Crystal  Space group  Functional  Result
Ba$_2$Mg$_4$In$_3$Sn  P-4m2, tetragonal  r2SCAN  number of electrons in occupied 5p states per Ba atom 6.0; E$_F$-referenced center of mass of the occupied Ba 5p partial DOS -13.77 eV; number of electrons in occupied 5s states per In atom 1.6; E$_F$-referenced center of mass of the occupied In 5s partial DOS -5.26 eV; number of electrons in occupied 5p states per In atom 3.3; E$_F$-referenced center of mass of the occupied In 5p partial DOS -1.43 eV
La$_2$NiGa$_7$  I4$_1$md, tetragonal  r2SCAN  number of electrons in occupied 5d states per La atom 2.2; E$_F$-referenced center of mass of the occupied La 5d partial DOS -2.63 eV; number of electrons in occupied 4f states per La atom 0.2; E$_F$-referenced center of mass of the occupied La 4f partial DOS -1.66 eV; number of electrons in occupied 3d states per Ni atom 8.9; E$_F$-referenced center of mass of the occupied Ni 3d partial DOS -2.05 eV
Rh$_7$Zn$_5$B$_3$  Pmma, orthorhombic  r2SCAN  number of electrons in occupied 4d states per Rh atom 8.5; E$_F$-referenced center of mass of the occupied Rh 4d partial DOS -2.88 eV; number of electrons in occupied 3d states per Zn atom 10; E$_F$-referenced center of mass of the occupied Zn 3d partial DOS -7.24 eV; number of electrons in occupied 2p states per B atom 2.4; E$_F$-referenced center of mass of the occupied B 2p partial DOS -4.77 eV
LiCuI$_2$  I-42d, tetragonal  r2SCAN+rVV10  number of electrons in occupied 3d states per Cu atom 9.9; occupied Cu 3d band center relative to the valence band maximum -1.15 eV; number of electrons in occupied 5p states per I atom 5.6; occupied I 5p band center relative to the valence band maximum -3.15 eV
Sr$_4$LaY$_3$Te$_8$  R-3m, rhombohedral  r2SCAN+rVV10  number of electrons in occupied 5p states per Te atom 4.9; E$_F$-referenced center of mass of the occupied Te 5p partial DOS -4.09 eV
Mo2TeS3  P3m1  r2SCAN+rVV10  number of electrons in occupied 4d states per Mo atom 5.2; occupied Mo 4d band center relative to the valence band maximum -3.53 eV; number of electrons in occupied 5s states per Te atom 1.8; occupied Te 5s band center relative to the valence band maximum -11.74 eV; number of electrons in occupied 5p states per Te atom 4.0; occupied Te 5p band center relative to the valence band maximum -3.73 eV
Pt$_{11}$In$_5$  P2/m, monoclinic  r2SCAN  number of electrons in occupied 5d states per Pt atom 9.0; E$_F$-referenced center of mass of the occupied Pt 5d partial DOS -3.10 eV; number of electrons in occupied 5s states per In atom 1.1; E$_F$-referenced center of mass of the occupied In 5s partial DOS -6.58 eV; number of electrons in occupied 5p states per In atom 2.1; E$_F$-referenced center of mass of the occupied In 5p partial DOS -4.65 eV
HfTiCAs  P6$_3$mc, hexagonal  r2SCAN  number of electrons in occupied 5d states per Hf atom 3.0; number of electrons in occupied 3d states per Ti atom 2.8; E$_F$-referenced center of mass of the occupied Ti 3d partial DOS -2.48 eV; number of electrons in occupied 2p states per C atom 3.4; E$_F$-referenced center of mass of the occupied C 2p partial DOS -3.32 eV; number of electrons in occupied 4s states per As atom 1.5
RbLa$_9$Ir$_4$O$_{24}$  I4/m, tetragonal  r2SCAN  number of electrons in occupied 4p states per Rb atom 5.9; occupied Rb 4p band center relative to the valence band maximum -10.69 eV; number of electrons in occupied 5d states per La atom 1.1; occupied La 5d band center relative to the valence band maximum -3.94 eV; number of electrons in occupied 4f states per La atom 0.2; occupied La 4f band center relative to the valence band maximum -2.88 eV
ZnAl$_4$O$_7$  C2/c, monoclinic  r2SCAN  number of electrons in occupied 3d states per Zn atom 9.9; occupied Zn 3d band center relative to the valence band maximum -3.61 eV; number of electrons in occupied 3p states per Al atom 0.7; occupied Al 3p band center relative to the valence band maximum -3.42 eV; number of electrons in occupied 2p states per O atom 5.2; occupied O 2p band center relative to the valence band maximum -2.42 eV
Ba3Pb2Cl10  R-3m  r2SCAN+rVV10  number of electrons in occupied 5p states per Ba atom 6.0; occupied Ba 5p band center relative to the valence band maximum -10.64 eV; number of electrons in occupied 6s states per Pb atom 2.0; occupied Pb 6s band center relative to the valence band maximum -5.67 eV; number of electrons in occupied 6p states per Pb atom 1.2; number of electrons in occupied 3p states per Cl atom 5.7
Ba$_7$Sn$_3$O$_2$  Cmmm, orthorhombic  r2SCAN  number of electrons in occupied 5p states per Ba atom 5.9; E$_F$-referenced center of mass of the occupied Ba 5p partial DOS -14.08 eV; number of electrons in occupied 5s states per Sn atom 1.7; E$_F$-referenced center of mass of the occupied Sn 5s partial DOS -6.47 eV; number of electrons in occupied 5p states per Sn atom 3.9; E$_F$-referenced center of mass of the occupied Sn 5p partial DOS -1.08 eV